crystal  symmetry  case  method  remark  result
LuO$_4$Sb  P2$_1$/c  in the LuBiO$_4$ lattice  DD-RSH-CAM  -  calculated band-gap energy 5.03 eV
Fr2AgCl6  Fm-3m  at 3 GPa  PET-MAD-S 1.6 (machine-learned potential)  -  volume 27.4 A^3/atom
Sn$_2$Te$_3$  P1  (001) biaxial strain, ε = +0.5%  DFT-PBEsol  -  strain-induced change in total energy 0.243 meV/atom; average of the two in-plane principal stresses (tension taken as positive) 0.271 GPa
Pb$_6$PtSr  P4/mmm  -  DFT-r2SCAN  -  volume 31.8 A^3/atom
NbIr2Al5  I4/mmm  on the lattice of NbNi2Al5  MACE-MPA-0 (machine-learned potential)  -  bulk modulus 244 GPa
Au$_3$BaMg$_2$  P4/mmm  -  AM05  doubtful: it includes the strain energy of another functional's geometry  formation energy per atom -0.52 eV atom⁻¹
Ti2SSeTe2  R3m  -  HSE03+SOC  -  calculated lowest direct bandgap 0.976 eV
CrTi$_2$  I4/mmm  (001) biaxial strain, ε = +3%  DFT-r2SCAN  -  relative change in the (001) interplanar spacing -3.220 %
F$_6$SrV  Fm$\bar{3}$m  in the SrMoF$_6$ lattice  DFT (LDA)  -  magnetization M 0.12 μB/atom
C$_2$N$_4$O$_4$Se$_3$  C2/c  in the C$_2$N$_4$O$_4$S$_3$ lattice  DFT (LDA)  -  calculated band-gap energy 1.01 eV
CuF$_6$I  R$\bar{3}$  -  DFT-PBEsol  -  volume 17.2 A^3/atom
Sn$_2$Y  Cmcm  (001) biaxial strain, ε = -1.2%  DFT-r2SCAN  -  d$_{max}$ from Y to its first coordination shell 3.428 Å; relative change in the (001) interplanar spacing 0.835 %
Al$_3$In$_2$N$_7$Sc$_2$  I4/mmm  (001) biaxial strain, ε = +0.75%  DFT-PBEsol  -  hole eff. mass (directional harmonic avg.) 0.557 m0; strain-induced change in total energy 1.241 meV/atom; average of the two in-plane principal stresses (tension taken as positive) 2.636 GPa
Pt$_7$Ta  C2/m  -  DFT-r2SCAN  -  formation energy per atom -0.44 eV atom⁻¹
GaN$_4$ScY$_2$  Cmmm  -  PET-OMAD-S (machine-learned potential)  -  volume 12.6 A^3/atom
W2FeB2  P4/mbm  -  OFR2  -  magnetization M 0.37 μB/atom